Calculated properties

| crystal | symmetry | functional | result |
|---|---|---|---|
| La$_3$Te$_4$Br | Pnma, #62 | r²SCAN | r2SCAN full-QHA average linear CTE at 300 K 4.5 10⁻⁶/K; fraction of the positive contribution to thermal expansion canceled by modes with negative Grüneisen parameters at 300 K (r2SCAN) 56 %; minimum eigenvalue of the thermal expansion tensor at T = 300 K calculated with r2SCAN -23.7 10⁻⁶/K; maximum coefficient of linear thermal expansion in any direction at 300 K (r2SCAN) 20.0 10⁻⁶/K; thermal expansion coefficient along the axis of lowest expansion at 300 K calculated with r2SCAN -23.7 10⁻⁶/K |
| Zn3In2Ge3N8 | Pc | r²SCAN | cell volume per atom 12 Å³ per atom |